* low-density non-crystalline InGaZnO4 (mass density 5.53 g/cm³), O atom (bonded to 1 In, 2 Ga and 2 Zn; to 2 Ga and 3 Zn without the defect; 3.49 Å from the defect) at interstitial H (charge -1; as H on metal; nearest metals Zn at 1.6 Å, Ga at 2.0 Å, Zn at 3.0 Å, Zn at 3.1 Å and In at 3.2 Å): r2SCAN (remark: not checked against measurements; a learned potential made the glass; usually not the lowest form at this charge; without the cell's charged background, about 0.2 eV higher per unit of positive charge; with the core hole its sign may differ) initial-state contribution to the O 1s binding energy shift from the average over O atoms in the defect-free film -0.20 eV, O 1s binding energy shift without final-state effects, relative to the same atom in the absence of the defect -0.05 eV